Simulation summary

According to SG4, WCu [#123] has a density of states within about 0.2 eV of the Fermi level of 0.839 states/eV per atom, a mean Fermi velocity of 4.841 10⁵ m/s, a Drude plasma energy (mean over directions) of 7.190 eV, a Drude plasma energy (in the basal plane) of 7.972 eV, a Drude plasma energy (along c) of 5.287 eV and a resistivity times mean free path, ρλ (mean over directions) of 6.104 10⁻¹⁶ Ω m².

At the DFT-LDA level, In<sub>2</sub>Ga<sub>2</sub>N<sub>3</sub>Sb [#160] (at 8 GPa) shows a density of states within about 0.2 eV of the Fermi level of 0.185 states/eV per atom.

At the r2SCAN+rVV10 level, Ag<sub>3</sub>CuAl<sub>4</sub> [#123] shows a density of states within about 0.2 eV of the Fermi level of 0.353 states/eV per atom.

According to DFT-LDA, TiNiGa [#189] (-1% biaxial strain in the (10-10) plane) has a density of states within about 0.2 eV of the Fermi level of 0.674 states/eV per atom.

According to HISS, BaCdIn3 [I-4m2] (+2% uniaxial strain along [100], other dimensions held) has a density of states within about 0.2 eV of the Fermi level of 0.269 states/eV per atom, an energy relative to the unstrained cell of 2.702 meV/atom and a uniaxial stress, positive in tension of 1.435 GPa.

At the HSE level, Lu<sub>2</sub>Ga [#139] shows a density of states within about 0.2 eV of the Fermi level of 0.546 states/eV per atom, a mean Fermi velocity of 4.741 10⁵ m/s, a shear modulus (Hill average) of 42.87 GPa, a Young's modulus (Hill average) of 104.0 GPa, an elastic constant C11 of 112.1 GPa and an elastic constant C12 of 21.70 GPa.

At the AM05 level, BaMnGa<sub>2</sub>Ge [#123] (+2.4% biaxial strain in the (100) plane, other dimensions held) shows a density of states within about 0.2 eV of the Fermi level of 0.447 states/eV per atom, an energy relative to the unstrained cell of 15.52 meV/atom and a mean in-plane stress, positive in tension of 4.802 GPa.

According to r²SCAN, ZrSi<sub>2</sub> [#181] (on the lattice of TaSi2) has a density of states within about 0.2 eV of the Fermi level of 0.394 states/eV per atom.